First-principles data

Calculations on V3Ag2S6Te (P-62m, #189) with r2SCAN yield an enthalpy of formation of -0.9 eV per atom. Calculations on Ta6RhPt5 (Immm) with r2SCAN yield an enthalpy of formation of -0.7 eV per atom. Calculations on HfP2O6Cl2 (P-3m1) with vdW-DF-C09 (remark: doubtful: it relaxed to a cell whose proportions differ from the given one's by over 8%) yield an enthalpy of formation of -2.5 eV per atom. Calculations on Ti2TaO6 (P42/mnm, #136) with r2SCAN yield an enthalpy of formation of -3.2 eV per atom. With r2SCAN, we obtain for VTiNb2S2O6 (Amm2, #38) an enthalpy of formation of -2.4 eV per atom. With r2SCAN, we obtain for NbTiCN (C2/m, #12) an enthalpy of formation of -1.2 eV per atom. Calculations on GaInAg2Y4 (R-3m, #166) with LDA (remark: doubtful: it includes the strain energy of another functional's geometry) yield an enthalpy of formation of -0.5 eV per atom. With r2SCAN, we obtain for La2Ru5Si4 (Fmmm) an enthalpy of formation of -0.8 eV per atom. With r2SCAN, we obtain for Zr6PdTe2 (P-62m) an enthalpy of formation of -0.7 eV per atom. Calculations on SnBa3Cl2 (Immm, #71) with PBEsol yield an enthalpy of formation of -1.6 eV per atom. Calculations on Mg2In4AlZnSn4 (I222) with r2SCAN yield an enthalpy of formation of 0.0 eV per atom. With HSE06, we obtain for Ca2SnTe3 (P-3m1) an enthalpy of formation of -1.3 eV per atom. With MS-PBEl, we obtain for Al3PdMg3Ge2 (P-62m, #189) (remark: doubtful: it includes the strain energy of another functional's geometry) an enthalpy of formation of -0.4 eV per atom. With PBEsol, we obtain for Au4MnY (P4/mmm, #123) an enthalpy of formation of -0.4 eV per atom. Calculations on Zn2Au2PdNi3 (Fmmm, #69) with SevenNet-l3i5 (machine-learned potential) yield an enthalpy of formation of -0.2 eV per atom. With MS-PBEl, we obtain for OsThSi3 (I4mm, #107) (remark: doubtful: it includes the strain energy of another functional's geometry) an enthalpy of formation of -0.6 eV per atom.